We ran LAK with a full core hole on r2SCAN geometries on a random O atom in amorphous InGaZnO4 of low density (4.75 g/cm³) (defect-free) (remark: such values missed their lab check; a learned potential made the glass) and found that its dispersion (1 s.d.) of oxygen K-edge X-ray absorption centroids across 32 sites is 0.18 eV, its site-averaged O K-edge NEXAFS centroid for the 4 atoms with a first coordination shell of 2 Ga and 1 Zn (528–548 eV window, 1 eV broadening, calibrated to the experimental peak position of ZnO) is 538.49 eV, its site-averaged O K-edge NEXAFS centroid for the 5 atoms with a first coordination shell of 2 In and 1 Ga (528–548 eV window, 1 eV broadening, calibrated to the experimental peak position of ZnO) is 538.48 eV, its site-averaged O K-edge NEXAFS centroid for the 4 atoms with a first coordination shell of 1 In and 2 Ga (528–548 eV window, 1 eV broadening, calibrated to the experimental peak position of ZnO) is 538.52 eV, its normalized first moment of the O K-edge absorption spectrum over 528–548 eV (1 eV broadening, calibrated to the measured ZnO peak, 8-site average for O bound to 1 In, 1 Ga and 1 Zn) is 538.54 eV and its site-averaged O K-edge NEXAFS centroid for the 3 atoms with a first coordination shell of 1 In and 2 Zn (528–548 eV window, 1 eV broadening, calibrated to the experimental peak position of ZnO) is 538.40 eV.
When a random O atom in amorphous 4:1:1 indium-gallium-zinc oxide (defect-free) is calculated with r2SCAN with a full core hole (remark: such values missed their lab check; a learned potential made the glass), the dispersion (1 s.d.) of oxygen K-edge X-ray absorption centroids across 32 sites is 0.26 eV, the site-averaged O K-edge NEXAFS centroid for the 7 atoms with a first coordination shell of 2 In and 1 Ga (528–548 eV window, 1 eV broadening, calibrated to the experimental peak position of ZnO) is 538.41 eV, the normalized first moment of the O K-edge absorption spectrum over 528–548 eV (1 eV broadening, calibrated to the measured ZnO peak, 3-site average for O bound to 2 In, 1 Ga and 1 Zn) is 538.14 eV, the centroid of the O K-edge X-ray absorption spectrum between 528 and 548 eV, broadened by 1 eV, aligned to the experimental peak of ZnO and averaged over the 3 sites where O is coordinated by 3 In is 538.33 eV, the site-averaged O K-edge NEXAFS centroid for the 8 atoms with a first coordination shell of 3 In and 1 Zn (528–548 eV window, 1 eV broadening, calibrated to the experimental peak position of ZnO) is 538.27 eV and the centroid of the O K-edge X-ray absorption spectrum between 528 and 548 eV, broadened by 1 eV, aligned to the experimental peak of ZnO and averaged over the 3 sites where O is coordinated by 4 In is 538.12 eV.